Calculated properties

| Formula | Symmetry | Theory | Bulk elastic modulus [GPa] | experimental value |
|---|---|---|---|---|
| Hf3ZrO8 | I-42m | DFT (r2SCAN) | 197 | - |
| Zr2Co2In | P4/mbm | DFT (r2SCAN) | 122 | - |
| Zr3V4Fe2 | P-1 | DFT (PBEsol) | 171 | - |
| rock-salt MnTe | Fm-3m | DFT (r2SCAN) | 56 | MnTe (P63/mmc): bulk modulus 54 GPa |